crystal; symmetry; method; result; experimental value
Sc3Sb2Se; Immm, no. 71; r²SCAN; "unscreened plasma energy of free electrons 3.71 eV; least unscreened plasma energy over polarisations 3.55 eV; lowest plasmon 16.78 eV; sunlight absorbed by an opaque piece 59 %; daylight through a 10 nm film 35 %; width of hyperbolic range 0.00 eV"; -
BaSn2; P63/mmc; r²SCAN; "states at the Fermi level per eV per atom of its element (Ba 5d) 0.11; states at the Fermi level per eV per atom of its element (Sn 5s) 0.014; states at the Fermi level per eV per atom of its element (Sn 5p) 0.061"; -
CaIn2Te4; Cccm; r²SCAN+rVV10; "shear modulus 13.6 GPa; Young's modulus 35.4 GPa; Poisson ratio 0.30; density 5.46 g/cm³; hydrostatic bulk modulus 28.8 GPa; universal anisotropy index 2.3"; -
V2HfMnO6; P1, no. 1; r²SCAN+U; "elastic constant (C44) 73.7 GPa; elastic constant (C55) 73.3 GPa; elastic constant (C66) 79.8 GPa; elastic constant (C14) 0.4 GPa; elastic constant (C15) 1.5 GPa; elastic constant (C16) -0.5 GPa"; -
Na2H2P2O7·6H2O; C2/c, no. 15; r²SCAN+rVV10; "mean Bader basin volume (Na) 8.2 Å³; mean Bader basin volume (H) 1.7 Å³; mean Bader basin volume (P) 2.9 Å³; mean Bader basin volume (O) 17.7 Å³"; -
BaYb2CuO5; Pnma; HSE; computed least direct gap 3.62 eV; -
RbUO6As; C2/c, no. 15; r²SCAN shifted to the HSE06 gap; "refractive index at 589 nm (along c) 1.67; refractive index at 589 nm (along b) 1.70; refractive index at 589 nm (perpendicular to the bc plane) 1.74"; -
OsHfGe; P-62m, no. 189; r²SCAN; "absorption of a small sphere in water (400 to 700 nm) 9.8 μm²/μm³; absorption of a small sphere in water (700 to 1350 nm) 6.0 μm²/μm³"; -
VSrO3; I4/mcm, no. 140; r²SCAN+U; largest spin moment within a sphere 0.74 μB; -
Rb2AuBi; Cmcm; r²SCAN+rVV10; "mean Bader charge (Rb) 0.73 e; mean Bader charge (Au) -0.71 e; mean Bader charge (Bi) -0.75 e"; -
Al5Cu6; Cmmm, no. 65; r²SCAN; "width of hyperbolic range 0.00 eV; mean interband ε2 from 800 to 2500 nm 38"; -
InY8S4; I4/m, no. 87; r²SCAN+rVV10; "absorption of a small sphere in water (400 to 700 nm) 24 μm²/μm³; absorption of a small sphere in water (700 to 1350 nm) 8.3 μm²/μm³"; -
Be2(BO3)(OH)·H2O; Cc, no. 9; r²SCAN+rVV10; "energy above hull 0.0 meV/atom; cohesive energy 5.37 eV/atom; density 2.09 g/cm³"; Be2(BO3)(OH)(H2O) (berborite): density = 2.05 g/cm³
GaZnNiMn; F-43m, no. 216; r²SCAN; "mean Bader charge (Mn) 0.51 e; mean Bader charge (Ni) -0.41 e; mean Bader charge (Zn) 0.01 e; mean Bader charge (Ga) -0.12 e"; -
Nd2CoMnO6; P21/c; r²SCAN+U; "mean Bader charge (Nd) 2.22 e; mean Bader charge (Co) 1.41 e; mean Bader charge (Mn) 1.97 e; mean Bader charge (O) -1.30 e"; -
Mg5InBi4; C2/m; r²SCAN+rVV10; band centre from the Fermi level (filled shells, Bi 6p) -2.57 eV; -
CuRh2Ca2; Immm, no. 71; r²SCAN; "log moment slope with log volume 2.90; hydrostatic bulk modulus 79.4 GPa"; -
BiYRb2O4; P2/m, no. 10; r²SCAN shifted to the HSE06 gap with spin–orbit coupling; "onset of direct absorption at 1 per μm 3.01 eV; computed onset above band gap 0.46 eV; onset of direct absorption at 10 per μm 3.69 eV; direct absorption at 589 nm 0.00 per μm; efficiency of an ideal solar cell 0.5 μm thick by direct absorption 3.6 %"; -
Ca4Sb2N; I4/mmm, no. 139; r²SCAN+rVV10; "interband ε2 (3 eV) 2.7; interband ε2 (5 eV) 8.3"; -
Zn2MgCa2; Immm, no. 71; r²SCAN; "wavelength (dip in reflectance) 420 nm; reflectance (dip in reflectance) 53 %"; -
RuNiCaP2; I-4m2, no. 119; r²SCAN; "mean Bader charge (Ca) 1.38 e; mean Bader charge (Ni) 0.08 e; mean Bader charge (Ru) -0.23 e; mean Bader charge (P) -0.62 e"; -
La2MgBi; P4/mmm; r²SCAN+rVV10; "field gradient Vzz (La) 8.93 ×10²¹ V/m²; field gradient's asymmetry (La) 0.05; quadrupole coupling size (La) 44.5 MHz; highest NQR line (La) 9.53 MHz; field gradient Vzz (Mg) 1.60 ×10²¹ V/m²; field gradient's asymmetry (Mg) 0.01"; -
Ga4Pr9; I4/m, no. 87; r²SCAN; net moment without 4f moments 0.00 μB per formula unit; -
Zn4CuPt; C2/m, no. 12; r²SCAN; "plasma frequency 7.72 eV; rms Fermi velocity 10.5 ×10⁵ m/s; resistivity times mean free path 8.94 ×10⁻¹⁶ Ω m²; lowest plasma frequency 7.33 eV; highest plasma frequency 7.98 eV; resistivity times mean free path along best axis 8.42 ×10⁻¹⁶ Ω m²"; -